Simulation summary

rhombohedral Pt3NiS8 (space group R-3m), biaxial ε∥ = +2.4%, (10-10) plane / r²SCAN+D3(BJ) / average volume per atom 20 A^3/atom
TiMn4Al (space group F-43m), -1.5% biaxial strain in the (111) plane / vdW-DF-cx / average volume per atom 12 A^3/atom
tetragonal Fe4Ir (space group I4/m) / GGA-PBEsol / average volume per atom 12 A^3/atom
hexagonal PtCu6Ge (space group P-6m2) / SevenNet-l3i5 (machine-learned potential) / average volume per atom 13 A^3/atom
HfZrAg (space group I4mm) / r²SCAN / average volume per atom 21 A^3/atom
tetragonal CsBe4As3 (space group P4/mmm), under uniaxial strain of +1.5% in the [001] direction / mBEEF / average volume per atom 19 A^3/atom
monoclinic Mg2GeSiO6 (space group Cc), under uniaxial strain of -1.2% in the [001] direction / r²SCAN / average volume per atom 10 A^3/atom
orthorhombic Pb4SSeTe2 (space group Cmmm) / PET-OMat-S (machine-learned potential) / average volume per atom 32 A^3/atom